Computed values

tetragonal YTi2Al4 (space group I4/mmm) | PBEsol | lowest optical phonon frequency at Γ (imaginary shown as negative): 133.6 cm⁻¹ | phonon-limited in-plane resistivity ρab at 300 K: 58.27 μΩ cm | c-axis electron-phonon resistivity at 300 K: 32.76 μΩ cm | electron-phonon mass enhancement parameter λ: 0.420 | electron mean free path λ (300 K): 3.485 nm
LuMgNO (space group P4/mmm), on the lattice of LuFeNO | PBEsol | calculated minimum direct band gap: 0.708 eV
tetragonal AcSBr (space group P4/nmm), +1.2% uniaxial strain along [001] | HSE06 | calculated band gap: 4.2 eV
rhombohedral MgZnO2 (space group R3m), -4.5% uniaxial strain along [11-20] | r2SCAN | mean transverse strain ε_trans: 1.442 %
tetragonal V4NbSi4 (space group I4/m) | PBEsol | lowest optical phonon frequency at Γ (imaginary shown as negative): -174.6 cm⁻¹
monoclinic CaPb2Br6 (space group C2/m) | vdW-DF-C09 | calculated band gap: 3.0 eV
Ni2AuCu (space group P4/mmm) | HSE06 (remark: doubtful) | formation energy from the elements: -0.1 eV per atom
cubic ZrFeRhGa (space group F-43m), +1.5% biaxial strain in the (001) plane, other dimensions held | r2SCAN | mean nearest-neighbour distance: 2.691 Å | shortest Zr–neighbor distance in the first coordination shell: 2.691 Å | distance from Zr to its farthest first-shell neighbor: 2.691 Å
orthorhombic In3Al2P4Sb (space group Imm2), +0.8% uniaxial strain along [100] | r2SCAN | calculated minimum direct band gap: 1.064 eV
rhombohedral MgHg3S2Te2 (space group R3m), -1% biaxial strain in the (0001) plane | rSCAN | calculated band gap: 0.0 eV
rhombohedral CaMgS2 (space group R-3m) | r2SCAN | V/N: 20 Å3/atom
tetragonal Ir2InCd (space group P4/mmm) | HSE06 | V/N: 17 Å3/atom